Simulation summary

compound & symmetry & theory & result \\
\hline
Ba2CuSbO6 & I4/mmm & DFT-r2SCAN & imaginary part of the interband dielectric function at 0.5 eV 0.28; imaginary part of the interband dielectric function at 0.75 eV 2.0; imaginary part of the interband dielectric function at 1 eV 8.4; imaginary part of the interband dielectric function at 1.25 eV 12; imaginary part of the interband dielectric function at 1.5 eV 15; imaginary part of the interband dielectric function at 2 eV 6.8 \\
Bi$_2$RuO$_6$ & P4$_2$/mnm, #136 & DFT-r2SCAN & Bi 6s PDOS per atom integrated over occupied states 1.6; bismuth 6s band centre (filled states only, Fermi level at zero) -8.89 eV; Bi 6p PDOS per atom integrated over occupied states 1.2; bismuth 6p band centre (filled states only, Fermi level at zero) -4.96 eV; Ru 4d PDOS per atom integrated over occupied states 5.6; ruthenium 4d band centre (filled states only, Fermi level at zero) -4.24 eV \\
Sc$_2$V$_2$O$_7$ & C2/m, #12 & r²SCAN+U & hole band mass in a direction inclined at 33° to [100] 1.4 m_0; effective hole mass along a direction tilted 33° from the normal to the a–b plane 6.4 m_0; hole effective mass along b 7.6 m_0 \\
ordered Au$_2$In$_{0.5}$Al$_{0.5}$ & C2/m, #12 & DFT-r2SCAN & calculated band gap 0.00 eV \\